Computed values

[SevenNet-0 (machine-learned potential)] ordered Zn0.4Mg0.6S0.8Se0.2 (space group R3m) (remark: without LO-TO splitting): highest zone-center phonon frequency = 349 cm⁻¹
[MACE-MPA-0 (machine-learned potential)] Sr2GeO2Te2 (space group C2/m) (remark: without LO-TO splitting): highest zone-center phonon frequency = 538 cm⁻¹
[HSE06] CuIr3Zr2Si4 (space group P-4m2) (remark: without LO-TO splitting): highest zone-center phonon frequency = 469 cm⁻¹
[PET-OMat-S+D3(BJ) (machine-learned potential)] ordered In0.125Ga0.875Te0.375Se0.625 (space group P3m1) (remark: without LO-TO splitting): highest zone-center phonon frequency = 287 cm⁻¹